Simulation summary

We ran ωB97M-V/SMD//B3LYP-D4 with no outer waters on the [Zr(C6H8N3O2)(OH)3] species in an aqueous medium (distorted octahedral, singlet, ligand bound by 1 amine N, 1 carboxyl O and 1 ring N, protonated at ring N; ligand, in any protonation state: L-histidinate) and found that its Wiberg bond index between Zr and the carboxyl O of the ligand is 0.43, its Wiberg bond order of the Zr–N(amine) bond is 0.33, its WBI between Zr and the donor N atom in the ligand ring is 0.32, its smallest Zr–O(hydroxide) Wiberg bond index (WBI) is 0.84 and its greatest Wiberg bond index from Zr to a hydroxido ligand is 0.87.